Computed values

With r²SCAN, we obtain for the Al₂TaSc(213) surface (I4/mmm) an electron work function of 3.8 eV.
With r²SCAN, we obtain for CuAgLu₂S₄ (P3m1) a formation energy from the elements of -1.5 eV per atom.
Calculations on Ca2OSe (Pmmn) with r²SCAN yield a bulk modulus B of 67 GPa.
Calculations on the Hf₇PdO₁₆(221) surface (Cc) with r²SCAN (remark: may be polar) yield an E_surf of 1.4 J/m2.
With r²SCAN, we obtain for Pt₂Ni₃Co (P-1) a mean atomic volume of 12 Å^3/atom.
Calculations on Rh₃Mn₄Te₄ (P-43m) with r²SCAN yield a bulk modulus B of 90 GPa.
With r2SCAN+rVV10, we obtain for CsAs₂Se₃ (Pnma) a shear modulus of elasticity of 12 GPa and a modulus of elasticity of 30 GPa.
With r2SCAN with the RPA's correction, we obtain for a neutral Mn vacancy in Mn3Co8Si5 (Pm-3m) a V_Mn formation energy (RPA-corrected) of 1.67 eV.